Task: estimate the transition-state theory on HSE06-D3(BJ)//r2SCAN+rVV10 result for the reaction Hf(MeCp)2Me(OMe) → Hf(MeCp)2(OMe)* + Me* (opening one of the surface's Si-O bonds; Hf(MeCp)2Me(OMe) = methoxo(methyl)bis(methylcyclopentadienyl)hafnium) on amorphous SiO2 after drying, with exposed, strained Si and a free OH coverage of 1.4 per nm² (10 Pa gas pressure, 1.45 nm² cell) (remark: r2SCAN+rVV10 missed its lab check on sticking probabilities; a higher saddle may lie on the way; one patch of a glass that a learned potential made; the slab has a lower form).
Answer: log10(r_net / s⁻¹) per site at 150 °C, competing reactions neglected 2.9, log10(r_net / s⁻¹) per site at 250 °C, competing reactions neglected 4.0, log10(r_net / s⁻¹) per site at 350 °C, competing reactions neglected 4.0 and log10(r_net / s⁻¹) per site at 450 °C, competing reactions neglected 3.5

Task: estimate the transition-state theory on rev-vdW-DF2//r2SCAN+rVV10 result for the reaction ZnEt2 → ZnEt* + Et* (ZnEt2 = diethylzinc) on a-Al2O3 with a surface OH coverage of 7.2 per nm² (10 Pa gas pressure, 1.11 nm² cell) (remark: this method missed its lab check on sticking probabilities; an approximate top, which may be no true saddle; one patch of a glass that a learned potential made; other bonds change too; the product can fall back, so it assumes a further step that takes 1 s; the slab has a lower form; with estimated vibrations).
Answer: log10(r_net / s⁻¹) per site at 150 °C, competing reactions neglected -15.5, log10(r_net / s⁻¹) per site at 250 °C, competing reactions neglected -15.3, log10(r_net / s⁻¹) per site at 350 °C, competing reactions neglected -15.1 and log10(r_net / s⁻¹) per site at 450 °C, competing reactions neglected -14.9

Task: estimate the transition-state theory on rev-vdW-DF2//r2SCAN+rVV10 result for the reaction MoCl5 → MoCl4* + Cl* at a full inhibitor layer of phenol (bound by phenol → C6H5O* + ½ H2; 2.7 per nm²) on clean (110) facet of W (10 Pa gas pressure, 1.48 nm² cell) (remark: not checked against measurements; a higher saddle may lie on the way; other bonds change too; the inhibitors move aside, over an unknown barrier; the product can fall back, so it assumes a further step that takes 1 s; with estimated vibrations).
Answer: log10(r_net / s⁻¹) per site at 250 °C, competing reactions neglected 0.4, log10(r_net / s⁻¹) per site at 400 °C, competing reactions neglected -1.8 and log10(r_net / s⁻¹) per site at 550 °C, competing reactions neglected -4.0

Q: What does transition-state theory on r2SCAN+rVV10 give for the reaction Hf(NMe2)4 → C8H23HfN4* + H* (by C-H scission; Hf(NMe2)4 = tetrakis(dimethylamido)hafnium) at a full inhibitor layer of butanethiol (bound by BuSH + OH* → C4H9S* + H2O; 3.8 per nm²), less one molecule per cell, on disordered RuO2 layer on Ru(0001), with 3.8 OH per nm² (a model of ruthenium's native oxide) (1.57 nm² cell, gas at 10 Pa) (remark: not checked against measurements; an unconfirmed saddle; its electronic state is in doubt; one patch of a glass that a learned potential made; the product can fall back, so it assumes a further step that takes 1 s; the reference layer relaxed to a lower form; with estimated vibrations)?
A: The log10(r_net / s⁻¹) per site at 150 °C, competing reactions neglected is -13.1, the log10(r_net / s⁻¹) per site at 250 °C, competing reactions neglected is -14.1 and the log10(r_net / s⁻¹) per site at 350 °C, competing reactions neglected is -14.7.

Task: estimate the transition-state theory on HSE06-D3(BJ)//r2SCAN+rVV10 result for the reaction O-H* + HfCl4 → O-HfCl3* + HCl at a full inhibitor layer of benzoic acid (bound by PhCOOH + OH* → C7H5O2* + H2O; 5.0 per nm²), less one molecule per cell, on amorphous HfO2 with 6.7 OH per nm² (1.19 nm² cell, gas at 10 Pa) (remark: not checked against measurements; a higher saddle may lie on the way; a surface atom is drawn up, over an unknown barrier; an unconfirmed saddle; one patch of a glass that a learned potential made; the inhibitors move aside, over an unknown barrier; with estimated vibrations).
Answer: log10(r_net / s⁻¹) per site at 150 °C, competing reactions neglected -2.8, log10(r_net / s⁻¹) per site at 250 °C, competing reactions neglected -2.4 and log10(r_net / s⁻¹) per site at 350 °C, competing reactions neglected -2.0

Q: What does transition-state theory on optB88-vdW//r2SCAN+rVV10 give for the reaction C4H10N* → C4H9N + H* at a full inhibitor layer of butylamine (bound by BuNH2 → C4H10N* + ½ H2; 5.6 per nm²) on bare (100) face of TiN (1.78 nm² of surface per supercell) (remark: r2SCAN+rVV10 missed its lab check on layers' densities and losses)?
A: The log10(r_net / s⁻¹) per site at 150 °C, competing reactions neglected is -8.2, the log10(r_net / s⁻¹) per site at 250 °C, competing reactions neglected is -3.1, the log10(r_net / s⁻¹) per site at 350 °C, competing reactions neglected is 0.4 and the log10(r_net / s⁻¹) per site at 450 °C, competing reactions neglected is 2.9.

Task: estimate the transition-state theory on optB88-vdW//r2SCAN+rVV10 result for the reaction Ru(PhEt)(Et-chd) → Ru(PhEt)* + Et-chd* (Ru(PhEt)(Et-chd) = (1-ethyl-1,4-cyclohexadiene)(ethylbenzene)ruthenium) at a full inhibitor layer of acetic acid (bound by AcOH → C2H3O2* + ½ H2; 6.7 per nm²), less one molecule per cell, on clean (111) facet of Cu (10 Pa gas pressure, 1.48 nm² cell) (remark: not checked against measurements; a surface atom is drawn up, over an unknown barrier; from a constrained structure, not a true saddle; the final products' energy is unknown; the inhibitors move aside, over an unknown barrier; with estimated vibrations).
Answer: log10(r_net / s⁻¹) per site at 150 °C, competing reactions neglected -22.9, log10(r_net / s⁻¹) per site at 250 °C, competing reactions neglected -18.5 and log10(r_net / s⁻¹) per site at 350 °C, competing reactions neglected -15.4

Task: estimate the transition-state theory on rev-vdW-DF2//r2SCAN+rVV10 result for the reaction C4H11OSi* + H2 → SiMe3(OMe) + H* at a full inhibitor layer of methoxytrimethylsilane (bound by SiMe3(OMe) → SiC4H11O* + ½ H2; 2.5 per nm²) on clean (0001) facet of Ru (10 Pa gas pressure, 1.57 nm² cell) (remark: r2SCAN+rVV10 missed its lab check on layers' densities and losses; a barrierless path may exist; a higher saddle may lie on the way; some of the layer's molecules broke further as it was packed; the loss may only thin the layer).
Answer: log10(r_net / s⁻¹) per site at 150 °C, competing reactions neglected 0.1, log10(r_net / s⁻¹) per site at 250 °C, competing reactions neglected 1.2, log10(r_net / s⁻¹) per site at 350 °C, competing reactions neglected 1.6 and log10(r_net / s⁻¹) per site at 450 °C, competing reactions neglected 1.9

Q: What does transition-state theory on rev-vdW-DF2//r2SCAN+rVV10 give for the reaction MoO2Cl2 → MoO2Cl* + Cl* at a full inhibitor layer of 3-hexyne (bound by hexyne + H* → C6H11*; 2.8 per nm²), less one molecule per cell, on (0001) surface of wurtzite CoO bearing 5.7 bridging OH groups per square nanometre, representing cobalt native oxide (10 Pa gas pressure, 1.40 nm² cell) (remark: not checked against measurements; a lower path may exist; a surface atom is drawn up, over an unknown barrier; from a constrained structure, not a true saddle; the rate leaves out the wait in a deeper state, so may be far too fast; the reference layer relaxed to a lower form; the top may be a constrained point on the way into the layer; this method nearly closes the oxide's gap; with estimated vibrations)?
A: The log10(r_net / s⁻¹) per site at 250 °C, competing reactions neglected is -4.6, the log10(r_net / s⁻¹) per site at 400 °C, competing reactions neglected is -1.3 and the log10(r_net / s⁻¹) per site at 550 °C, competing reactions neglected is -2.7.

Task: estimate the transition-state theory on rev-vdW-DF2//r2SCAN+rVV10 result for the reaction [C2H5O]* + MoO2Cl2 → Cl* + [C2H5O]MoO2Cl at a full inhibitor layer of ethanol (bound by EtOH + OH* → C2H5O* + H2O; 3.4 per nm²) on amorphous MoO3 with 4.1 OH per nm² (a model of molybdenum's native oxide) (1.46 nm² cell, gas at 10 Pa) (remark: not checked against measurements; a structure isn't fully relaxed; from a constrained structure, not a true saddle; one patch of a glass that a learned potential made; with estimated vibrations).
Answer: log10(r_net / s⁻¹) per site at 250 °C, competing reactions neglected 0.7, log10(r_net / s⁻¹) per site at 400 °C, competing reactions neglected 0.3 and log10(r_net / s⁻¹) per site at 550 °C, competing reactions neglected 0.1

Task: estimate the transition-state theory on rev-vdW-DF2//r2SCAN+rVV10 result for the reaction C6H17N2Si* → CH2* + C5H15N2Si* at a full inhibitor layer of bis(dimethylamino)dimethylsilane (bound by SiMe2(NMe2)2 → SiC6H17N2* + ½ H2; 0.7 per nm²) on clean (0001) facet of Co (1.47 nm² of surface per supercell) (remark: r2SCAN+rVV10 missed its lab check on layers' densities and losses; faster ways of decomposing weren't searched; the product can fall back, so it assumes a further step that takes 1 s; the products may lie far above their lowest places; with estimated vibrations).
Answer: log10(r_net / s⁻¹) per site at 150 °C, competing reactions neglected 1.7, log10(r_net / s⁻¹) per site at 250 °C, competing reactions neglected 1.2, log10(r_net / s⁻¹) per site at 350 °C, competing reactions neglected 0.9 and log10(r_net / s⁻¹) per site at 450 °C, competing reactions neglected 0.7

Task: estimate the transition-state theory on ωB97M-V//r2SCAN+rVV10 result for the reaction N-H* + Si(NCO)4 → N-Si(NCO)3* + HNCO on a-Si3N4 with an areal density of 4.3 per nm² for NH2 and 4.3 per nm² for NH (10 Pa gas pressure, 1.16 nm² cell) (remark: r2SCAN+rVV10 missed its lab check on sticking probabilities; its edge-sharing tetrahedra may be unusually reactive; one patch of a glass that a learned potential made; the slab has a lower form).
Answer: log10(r_net / s⁻¹) per site at 150 °C, competing reactions neglected 2.5, log10(r_net / s⁻¹) per site at 250 °C, competing reactions neglected 1.2, log10(r_net / s⁻¹) per site at 350 °C, competing reactions neglected 0.3 and log10(r_net / s⁻¹) per site at 450 °C, competing reactions neglected -0.3

Task: estimate the transition-state theory on rev-vdW-DF2//r2SCAN+rVV10 result for the reaction [C4H9S]* + ZnEt2 → Et* + [C4H9S]ZnEt* (ZnEt2 = diethylzinc) at a full inhibitor layer of butanethiol (bound by BuSH → C4H9S* + ½ H2; 5.9 per nm²), less one molecule per cell, on bare Mo(110) (1.54 nm² cell, gas at 10 Pa) (remark: not checked against measurements; from a constrained structure, not a true saddle; the product can fall back, so it assumes a further step that takes 1 s; the separated products may be too high; the top may be a constrained point on the way into the layer; with estimated vibrations).
Answer: log10(r_net / s⁻¹) per site at 150 °C, competing reactions neglected -10.4, log10(r_net / s⁻¹) per site at 250 °C, competing reactions neglected -11.0 and log10(r_net / s⁻¹) per site at 350 °C, competing reactions neglected -11.4